First-principles data

- Ba2 K4 Na6 O7 (P-3m1): r2SCAN magnetic moment per atom 0.0 μ_B/atom
- Mg2 Sc1 (P-3m1): r2SCAN (remark: the magnetic order is undecided) magnetic moment per atom 0.2 μ_B/atom
- La2 Mg1 Ni2 (P4/mbm): r2SCAN magnetic moment per atom 0.0 μ_B/atom
- A15 trivanadium silicide: r2SCAN (remark: the magnetic order is undecided) magnetic moment per atom 0.2 μ_B/atom
- Br1 Se1 W1 (F-43m): r2SCAN+rVV10 magnetic moment per atom 0.0 μ_B/atom
- Tl2Hg3Cl12 (P2/m): HSE06+D3 magnetic moment per atom 0.0 μ_B/atom
- CuAsF6 (R-3): r2SCAN magnetic moment per atom 0.0 μ_B/atom
- Cl1 Li4 N1 (R-3m): r2SCAN magnetic moment per atom 0.0 μ_B/atom
- Br6 K2 Na1 Sc1 (P21/c): r2SCAN magnetic moment per atom 0.0 μ_B/atom
- Ni1 Pu1 Si3 (P2/m): r2SCAN magnetic moment per atom 0.0 μ_B/atom
- AgTe3 (Im-3m): r2SCAN magnetic moment per atom 0.0 μ_B/atom
- BaAlF5 (P21): r2SCAN magnetic moment per atom 0.0 μ_B/atom
- Mn1 Na1 Ni2 O6 (R3): r2SCAN+U magnetic moment per atom 0.4 μ_B/atom
- LaNiIn (C2/m): r2SCAN magnetic moment per atom 0.0 μ_B/atom
- Ni2 Pb1 Y5 (Pmmn): r2SCAN magnetic moment per atom 0.0 μ_B/atom
- α-strontium uranate: r2SCAN magnetic moment per atom 0.0 μ_B/atom
- Ac1 Ir2 P1 (P6222): PBE magnetic moment per atom 0.0 μ_B/atom
- CaY2Se4 (Imma): r2SCAN magnetic moment per atom 0.0 μ_B/atom
- Cr1 I12 Zr6 (R-3): r2SCAN+rVV10 magnetic moment per atom 0.0 μ_B/atom
- B2 Ca1 O6 Pb1 (R-3): r2SCAN+rVV10 magnetic moment per atom 0.0 μ_B/atom
- ZrOSe (P4/nmm): optB86b-vdW magnetic moment per atom 0.0 μ_B/atom
- B2 Pt1 S2 (P21/c): r2SCAN magnetic moment per atom 0.0 μ_B/atom
- Ga1 La1 Pt1 (Pnma): r2SCAN magnetic moment per atom 0.0 μ_B/atom
- ScNi2B2C (scandium nickel borocarbide) (I4/mmm): r2SCAN magnetic moment per atom 0.0 μ_B/atom